DFT results

Q: What does LAK on r2SCAN geometries give for an O atom (bonded to 2 In and 1 Zn; to 3 In without the defect; 2.53 Å from the defect) at interstitial H (charge +1; as a hydroxyl; nearest metals Zn at 2.5 Å, In at 2.6 Å, In at 2.6 Å, In at 2.7 Å and Ga at 2.9 Å) in low-density a-InGaZnO4 (ρ = 5.53 g/cm³) (remark: such values missed their lab check; a learned potential made the glass)?
A: The nuclear quadrupole coupling constant C_Q of ¹⁷O is 3.63 MHz.